RPBE-D3//r2SCAN+rVV10 predicts that AlMe2Cl adsorbed on bare α-Al2O3(1-102) (coverage 0.82 × 10¹⁴ cm⁻², molecular state) (remark: not checked against measurements) has an adsorption energy relative to ½ [AlMe2Cl]2 of -2.02 eV. r2SCAN+rVV10 predicts that AlMe3 adsorbed on α-cristobalite SiO2(101) with 4.9 Si-CH3 per nm² (coverage 0.61 per nm², intact) (remark: not checked against measurements) has an adsorption energy with respect to half a free trimethylaluminium dimer of 0.14 eV.